{"compound": "cubic CuBC4N4", "space_group": "#215", "system": "biaxially strained by -2.4% in the (001) plane", "method": "mTASK", "calculated band-gap energy [eV]": 3.86}
{"compound": "cubic MgY3N", "space_group": "#221", "method": "WC", "remark": "doubtful: the average over energy may be far from the value at the Fermi level itself, and can even change the other way", "density of states N(E) averaged over approximately EF ± 0.2 eV [states/eV per atom]": 1.048}
{"compound": "tetragonal CuAgZnGeS4", "space_group": "#82", "system": "in the CuAgZnSnS4 lattice", "method": "PBEsol", "remark": "doubtful: the gap is so narrow that the bands may be crossed or inverted", "calculated band-gap energy [eV]": 0.11}
{"compound": "monoclinic CdAlSiN3", "space_group": "#4", "system": "biaxially strained by -1.5% in the (100) plane", "method": "r²SCAN", "calculated minimum vertical band gap [eV]": 3.372}
{"compound": "tetragonal TiTaCoAl5", "space_group": "#123", "system": "in the TiTaNbAl5 lattice", "method": "r²SCAN+rVV10", "net magnetic moment μ [Bohr magnetons per atom]": 0.49}
{"compound": "tetragonal KRbRuS2Cl4", "space_group": "#119", "method": "r²SCAN+D3(BJ)", "remark": "doubtful", "relative permittivity εr (electronic contribution, averaged over directions)": 6.916, "long-wavelength index of refraction (isotropic average)": 2.630}
{"compound": "monoclinic Mg4InGaP2N8", "space_group": "#6", "method": "PBEsol", "remark": "doubtful", "hole eff. mass (directional harmonic avg.) [mₑ]": 1.619}
{"compound": "Mg3ZnO4", "space_group": "P4/mmm", "system": "-4.5% uniaxial strain along [100]", "method": "TM", "strain energy per atom [meV per atom]": 19.27, "uniaxial normal stress (compression negative) [GPa]": -14.74}
{"compound": "LuTaN2O", "space_group": "Fmm2", "method": "r²SCAN", "E_f [eV per atom]": -2.06}
{"compound": "tetragonal CsBiF4", "space_group": "#123", "method": "PBEsol", "Voigt–Reuss–Hill shear modulus [GPa]": 25.51, "E_Hill [GPa]": 66.84, "C11 [GPa]": 109.2, "C12 [GPa]": 39.26, "C13 [GPa]": 32.92}
{"compound": "ScZr2N2", "space_group": "Immm", "method": "MACE-MPA-0 (machine-learned potential)", "cell volume per atom [Å3/atom]": 14.4}
{"compound": "BaMoSe4", "space_group": "I41/a", "method": "evGW@r²SCAN", "calculated minimum vertical band gap [eV]": 2.052}
{"compound": "cubic Ca2PdAu", "space_group": "#225", "system": "biaxially strained by -1% in the (110) plane", "method": "MS2", "density of states N(E) averaged over approximately EF ± 0.2 eV [states/eV per atom]": 0.451, "average band velocity magnitude at EF [10⁵ m/s]": 7.083, "strain energy per atom [meV per atom]": 1.364, "average in-plane normal stress (+ tensile, − compressive) [GPa]": -0.979}
{"compound": "monoclinic NiPt5Cu4Ga2", "space_group": "#12", "method": "HSE06", "density of states N(E) averaged over approximately EF ± 0.4 eV [states/eV per atom]": 0.271}
{"compound": "rhombohedral Pb3CdSnS5", "space_group": "#160", "system": "uniaxial strain ∥ [0001]: -0.5%", "method": "r²SCAN", "lowest zone-centre optic mode frequency (negative when imaginary) [cm-1]": 25.52}
{"compound": "orthorhombic HfTaNbAl9", "space_group": "#42", "method": "PBEsol", "lowest zone-centre optic mode frequency (negative when imaginary) [cm-1]": 100.9, "electron-phonon coupling constant λ": 0.160, "conduction-electron mean free path at 300 K [nm]": 15.19}
{"compound": "monoclinic CuAg2C3N3S3", "space_group": "#8", "system": "biaxially strained by +2.4% in the (001) plane", "method": "HSE06", "calculated band-gap energy [eV]": 3.20}
{"compound": "orthorhombic V2CuS4", "space_group": "#44", "system": "external pressure of 10 GPa", "method": "PBEsol+DMFT", "max. long-lived d moment (PM state) [Bohr magnetons]": 0.309, "largest equal-time local magnetic moment of any d shell [Bohr magnetons]": 1.821, "QP mass enhancement": 1.285}
{"compound": "tetrataenite (NiFe)", "system": "biaxially strained by +1.5% in the (110) plane", "method": "r²SCAN", "remark": "without LO-TO splitting", "top zone-centre optical mode [cm-1]": 299}
{"compound": "monoclinic Zn2Ge2P3As", "space_group": "#5", "method": "r²SCAN+SOC", "cell volume per atom [Å3/atom]": 20.5}
{"compound": "rhombohedral CdGaSbS", "space_group": "#160", "system": "biaxially strained by -0.8% in the (11-20) plane", "method": "MS-PBEl", "cell volume per atom [Å3/atom]": 27.4}
{"compound": "trigonal KPbIrH6", "space_group": "#156", "method": "PET-OMat-S (machine-learned potential)", "remark": "doubtful: it relaxed to a cell whose proportions differ from the given one's by over 8%", "lowest zone-centre optic mode frequency (negative when imaginary) [cm-1]": 75.15}
{"compound": "orthorhombic GaAlB2P4", "space_group": "#38", "method": "PBEsol", "hole eff. mass (directional harmonic avg.) [mₑ]": 0.271, "Voigt–Reuss–Hill shear modulus [GPa]": 78.81, "E_Hill [GPa]": 193.0, "Hill-averaged Poisson ratio": 0.224, "Vickers hardness (empirical model) [GPa]": 11.90}
{"compound": "tetragonal TaNb6Pd", "space_group": "#139", "method": "TM", "cell volume per atom [Å3/atom]": 17.4}
{"compound": "rhombohedral CsRbSn2Br6", "space_group": "#155", "method": "WC", "me* [mₑ]": 0.19}
{"compound": "tetragonal MgIrZn", "space_group": "#107", "method": "PBEsol", "E_f [eV per atom]": -0.25}
{"compound": "pyrite-type SiO2", "system": "external pressure of 3 GPa", "method": "PBE0", "calculated band-gap energy [eV]": 7.55, "experimental value": "SiO2 (quartz, P3121) at ambient pressure: band gap 9.0 eV (approximate)"}
{"compound": "cubic KSrMg4", "space_group": "#216", "method": "r²SCAN", "remark": "doubtful", "density of states N(E) averaged over approximately EF ± 0.2 eV [states/eV per atom]": 0.719}
{"compound": "trigonal PbZnSSe", "space_group": "#156", "method": "PBEsol on HSE06 bands with spin–orbit coupling", "isotropic average of the electron mobility at T = 300 K [cm²/Vs]": 161.2, "basal-plane electron mobility at 300 K [cm²/Vs]": 201.9, "mobility of electrons parallel to the c axis at T = 300 K [cm²/Vs]": 79.63, "hole mobility at 300 K averaged over x, y and z [cm²/Vs]": 30.71, "μh in the basal plane at 300 K [cm²/Vs]": 20.50, "hole drift mobility μp (∥ c, T = 300 K) [cm²/Vs]": 51.14}
{"compound": "tetragonal Cs2SrMgI2Br4", "space_group": "#139", "system": "in the Cs2CaMgI2Br4 lattice", "method": "r²SCAN", "mean nearest-neighbour (NN) spacing [angstrom]": 2.965, "average distance from the Sr site to its 6 nearest neighbors [angstrom]": 3.007}
{"compound": "tetragonal YIrInGa4", "space_group": "#123", "method": "SevenNet-0 (machine-learned potential)", "E_f [eV per atom]": -0.53}
{"compound": "monoclinic CuCd2InSe4", "space_group": "#8", "system": "biaxially strained by +2% in the (010) plane", "method": "BEEF-vdW", "remark": "without LO-TO splitting", "top zone-centre optical mode [cm-1]": 184}